Computed values

At the ωB97M-V/SMD//B3LYP-D4 level, the first transition state in the aqueous cleavage of the Hf-O bond of Hf(OH)3-OY(OH)2(H2O) (a cluster model of doped or mixed HfO2) by F⁻ (3 further explicit waters, etchant at 1 mol/L, a path on which the metal first binds the new group; at this point: Hf-F forms) shows a Hf-F Wiberg bond order (forming bond) of 0.08.